{"compound": "Ba2Pd2Si", "space_group": "Fdd2", "method": "r2SCAN", "plasma frequency [eV]": 0.74, "rms Fermi velocity [×10⁵ m/s]": 2.42, "resistivity times mean free path [×10⁻¹⁶ Ω m²]": 259, "lowest plasma frequency [eV]": 0.54, "highest plasma frequency [eV]": 0.93, "resistivity times mean free path along best axis [×10⁻¹⁶ Ω m²]": 219}
{"compound": "Bi2CuIrO8", "space_group": "Cmmm", "method": "r2SCAN+U", "plasma frequency [eV]": 1.89, "rms Fermi velocity [×10⁵ m/s]": 3.11, "resistivity times mean free path [×10⁻¹⁶ Ω m²]": 45.4, "lowest plasma frequency [eV]": 1.85, "highest plasma frequency [eV]": 1.94, "resistivity times mean free path along best axis [×10⁻¹⁶ Ω m²]": 43.6}
{"compound": "MgRh6SiAs3", "space_group": "P-6m2", "method": "r2SCAN", "plasma frequency [eV]": 3.15, "rms Fermi velocity [×10⁵ m/s]": 3.70, "resistivity times mean free path [×10⁻¹⁶ Ω m²]": 19.6, "lowest plasma frequency [eV]": 3.11, "highest plasma frequency [eV]": 3.17, "resistivity times mean free path along best axis [×10⁻¹⁶ Ω m²]": 19.3}
{"compound": "Ti6CN5", "space_group": "C2/m", "method": "r2SCAN", "plasma frequency [eV]": 5.29, "rms Fermi velocity [×10⁵ m/s]": 5.50, "resistivity times mean free path [×10⁻¹⁶ Ω m²]": 10.2, "lowest plasma frequency [eV]": 4.33, "highest plasma frequency [eV]": 5.86, "resistivity times mean free path along best axis [×10⁻¹⁶ Ω m²]": 8.50}
{"compound": "Au5Zn2Al3", "space_group": "P-1", "method": "r2SCAN", "plasma frequency [eV]": 4.93, "rms Fermi velocity [×10⁵ m/s]": 7.59, "resistivity times mean free path [×10⁻¹⁶ Ω m²]": 16.4, "lowest plasma frequency [eV]": 4.59, "highest plasma frequency [eV]": 5.32, "resistivity times mean free path along best axis [×10⁻¹⁶ Ω m²]": 14.5}
{"compound": "Pd4CuAu", "space_group": "P4/mmm", "method": "r2SCAN", "plasma frequency [eV]": 5.66, "rms Fermi velocity [×10⁵ m/s]": 3.99, "resistivity times mean free path [×10⁻¹⁶ Ω m²]": 7.92, "lowest plasma frequency [eV]": 5.10, "highest plasma frequency [eV]": 5.92, "resistivity times mean free path along best axis [×10⁻¹⁶ Ω m²]": 7.12}
{"compound": "Ti2MoB2", "space_group": "P4/mbm", "method": "r2SCAN", "plasma frequency [eV]": 5.06, "rms Fermi velocity [×10⁵ m/s]": 4.92, "resistivity times mean free path [×10⁻¹⁶ Ω m²]": 9.77, "lowest plasma frequency [eV]": 4.24, "highest plasma frequency [eV]": 6.40, "resistivity times mean free path along best axis [×10⁻¹⁶ Ω m²]": 6.40}
{"compound": "Y2Fe", "space_group": "I4/mmm", "method": "r2SCAN+rVV10", "plasma frequency [eV]": 3.02, "rms Fermi velocity [×10⁵ m/s]": 2.72, "resistivity times mean free path [×10⁻¹⁶ Ω m²]": 17.0, "lowest plasma frequency [eV]": 2.54, "highest plasma frequency [eV]": 3.23, "resistivity times mean free path along best axis [×10⁻¹⁶ Ω m²]": 15.4}